Calculated properties

monoclinic ZrO₂ [P2₁/c], Al_{Zr}–C_{O} center, charge 0, spin 1/2, on the O site with 3 Zr at a mean 2.09 Å, about C1 symmetry, nucleus: Zr with 7 O at 2.03 to 2.34 Å, 3.31 Å from the atom with the most spin; hybrid DFT (HSE06) (remark: this charge is never the stable one); CQ(⁹¹Zr) 29.6 MHz; asymmetry parameter of the electric-field-gradient (EFG) tensor 0.65; net unpaired spin inside the atomic Voronoi polyhedron 0.012 electrons; PAW-sphere s spin population of the atom 0.002 electrons; p-orbital spin population in the atom's PAW sphere 0.001 electrons; d-orbital spin population in the atom's PAW sphere 0.009 electrons
wurtzite AlN [P6₃mc], Zr_{Al}–Zr_{Al} center, charge +1, spin 1/2, about Cs symmetry, nucleus: Zr with 4 N at 2.04 to 2.09 Å, part of the defect and with the most spin, mean of 2 alike; PBEsol on HSE06 geometries (remark: not checked against measurements); CQ(⁹¹Zr) 31.9 MHz
ZrSiO₄ [I4₁/amd], Al_{Si}–V_{O} center, charge +2, spin 1/2, about C1 symmetry, nucleus: Zr with 8 O at 2.10 to 2.28 Å, 2.24 Å from the atom with the most spin; PBEsol on HSE06 geometries; CQ(⁹¹Zr) 9.03 MHz; net unpaired spin inside the atomic Voronoi polyhedron -0.013 electrons
HfZrO4 [Pc], C on O's site next to Si on Hf's site, polar orthorhombic phase, Hf and Zr in alternate (001) planes, charge +1, spin 1/2, on the O site with 2 Hf and 1 Zr at a mean 2.11 Å, about C1 symmetry, nucleus: Zr with 7 O at 2.02 to 2.87 Å and 1 C at 2.45 Å, 2.45 Å from the atom with the most spin; r2SCAN on HSE06 geometries (remark: the sign means little, as η is near 1); CQ(⁹¹Zr) 31.3 MHz